Calculated properties

At the r2SCAN+rVV10 level, the reaction Si-CH3 + CH3OH → Si-OCH3 + CH4 of one molecule with one Si-CH3 bond in methyl-terminated OSG (SiCOH) with Me/Si = 1.0 (Si$_{22}$C$_{22}$O$_{33}$H$_{66}$ cell) (attack on Si bonded to 2 O and 2 C, cleaving one 1.85 Å bond to C that carries 3 H and 1 Si, at 111°, 111° and 112° to that bond, site chosen for low TS energy) (remark: the glass is a bond-switching model) shows a ZPE(pre-reaction complex) − ZPE(free molecule) − ZPE(empty glass) of 0.06 eV, a zero-point energy (ZPE) contribution to the transition state energy, referenced to the isolated molecule and the empty glass of -0.06 eV and a vibrational zero-point term in the reaction energy (starting from the free molecule and the gas-free glass, ending with the by-product as free gas) of -0.01 eV.
According to r2SCAN+rVV10, the reaction Si-Si + HCl → Si-Cl + H-Si of one molecule with one Si-Si bond in a-SiOₓ (x = 1.75, Si$_{40}$O$_{70}$ model) (representative site, bond length 2.38 Å, first shell of attacked Si: 3 O + 1 Si, first shell of leaving Si: 3 O + 1 Si at 107°, 108°, 118° to the bond) (remark: the glass is a bond-switching model) has a ZPE(pre-reaction complex) − ZPE(free molecule) − ZPE(empty glass) of 0.06 eV and a ΔZPE of reaction (vs. free molecule + bare glass) of 0.13 eV.
According to r2SCAN+rVV10, the reaction Si-H + NH3 → Si-NH2 + H2 of one molecule with one Si-H bond in Si-rich a-SiN:H with 13 at.% H (Si$_{52}$N$_{56}$H$_{16}$ model) (at one 1.48 Å bond picked as typical, with the attacked Si bonded to H at 1.48, N at 1.75, N at 1.76 and Si at 2.25 Å, and the leaving H to 1 Si) (remark: the glass is a bond-switching model) has a ZPE(pre-reaction complex) − ZPE(free molecule) − ZPE(empty glass) of 0.10 eV, a zero-point energy (ZPE) contribution to the transition state energy, referenced to the isolated molecule and the empty glass of -0.03 eV and a vibrational zero-point term in the reaction energy (starting from the free molecule and the gas-free glass, ending with the by-product as free gas) of -0.17 eV.
According to r2SCAN+rVV10, the reaction Ge-O + HCl → Ge-Cl + H-O of one molecule with one Ge-O bond in amorphous GeO2 (at one 1.74 Å bond picked as typical, with the attacked Ge bonded to 4 O, and the leaving O to 2 Ge at an angle of 126° to the bond) (remark: a learned potential made the glass) has a ZPE(pre-reaction complex) − ZPE(free molecule) − ZPE(empty glass) of 0.06 eV.
According to r2SCAN+rVV10, the reaction Ge-S + H2 → Ge-H + H-S of one molecule with one Ge-S bond in a-GeS$_{2}$ (attack on Ge bonded to 4 S, cleaving one typical 2.22 Å bond to S that bridges 2 Ge at 106°) (remark: a learned potential made the glass) has a ZPE(pre-reaction complex) − ZPE(free molecule) − ZPE(empty glass) of 0.05 eV, a zero-point energy (ZPE) contribution to the transition state energy, referenced to the isolated molecule and the empty glass of 0.06 eV and a ΔZPE of reaction (vs. free molecule + bare glass) of 0.15 eV.
At the r2SCAN+rVV10 level, the reaction Si-O + H2 → Si-H + H-O of one molecule with one Si-O bond in a-SiOₓ (x = 1.5, Si$_{44}$O$_{66}$ model) (attack on Si bonded to 4 O, cleaving one typical 1.6 Å bond to O that bridges 2 Si at 156°) (remark: the glass is a bond-switching model) shows a ZPE(pre-reaction complex) − ZPE(free molecule) − ZPE(empty glass) of 0.12 eV.
According to r2SCAN+rVV10, the reaction Ge-Se + NH3 → Ge-NH2 + H-Se of one molecule with one Ge-Se bond in a-GeSe$_{2}$ (for cleavage of one 2.4 Å bond selected for a low transition-state energy, where the attacked Ge has 4 Se neighbors and the departing Se has 2 Ge neighbors, with an Ge–Se–Ge angle of 79°) (remark: a learned potential made the glass) has a ZPE(pre-reaction complex) − ZPE(free molecule) − ZPE(empty glass) of 0.10 eV and a ΔZPE of reaction (vs. free molecule + bare glass) of -0.03 eV.
At the r2SCAN+rVV10 level, the reaction Se-Se + H2O → Se-OH + H-Se of one molecule with one Se-Se bond in amorphous As2Se3 (at one 2.36 Å bond picked for a low product, with the attacked Se bonded to 1 Se and 1 As, and the leaving Se to 1 Se and 1 As at an angle of 108° to the bond) (remark: a learned potential made the glass) shows a ZPE(pre-reaction complex) − ZPE(free molecule) − ZPE(empty glass) of 0.05 eV and a ΔZPE of reaction (vs. free molecule + bare glass) of -0.02 eV.
According to r2SCAN+rVV10, the reaction Si-N + CH3OH → Si-OCH3 + H-N of one molecule with one Si-N bond in Si$_{40}$O$_{40}$N$_{18}$C$_{10}$H$_{14}$ model of amorphous SiOCN with 11 at.% hydrogen (for one typical Si–N bond of length 1.74 Å, Si bound to 2 O and 2 N, departing N bound to 3 Si, Si–N–Si angles of 107° and 124° to this bond) (remark: the glass is a bond-switching model) has a ZPE(pre-reaction complex) − ZPE(free molecule) − ZPE(empty glass) of 0.05 eV, a zero-point energy (ZPE) contribution to the transition state energy, referenced to the isolated molecule and the empty glass of 0.00 eV and a ΔZPE of reaction (vs. free molecule + bare glass) of 0.13 eV.
According to r2SCAN+rVV10, the reaction Si-O + CH3OH → Si-OCH3 + H-O of one molecule with one Si-O bond in a-La$_{2}$Si$_{2}$O$_{7}$ (one site chosen for a low-lying TS, bond length 1.62 Å, attacked Si neighbors: 4 O, leaving O neighbors: 1 Si + 2 La, angles to the bond: 85°, 125°) (remark: a learned potential made the glass; other bonds change too) has a ZPE(pre-reaction complex) − ZPE(free molecule) − ZPE(empty glass) of 0.10 eV and a ΔZPE of reaction (vs. free molecule + bare glass) of 0.07 eV.
At the r2SCAN+rVV10 level, the reaction Al-N + H2 → Al-H + H-N of one molecule with one Al-N bond in a-Al$_{3}$O$_{3}$N (single site chosen for low TS energy, bond length: 2.04 Å, attacked Al coordination: 1 O + 3 N, leaving N coordination: 4 Al, angles to the bond at that N: 107°, 110°, 112°) (remark: a learned potential made the glass) shows a ZPE(pre-reaction complex) − ZPE(free molecule) − ZPE(empty glass) of 0.16 eV and a ΔZPE of reaction (vs. free molecule + bare glass) of 0.28 eV.